crystal & system & functional & remark & molecular adsorption energy (negative if bound) [eV] \\
\hline
methylated amorphous SiO2 (a model of SiOCH), with 2.8 Si-CH3 and 1.4 OH per nm² & (tert-butyl)phosphine adsorbed, 1.45 nm² cell & r2SCAN+rVV10 & not checked against measurements; one patch of a glass that a learned potential made; the slab may have a lower form & -0.66 \\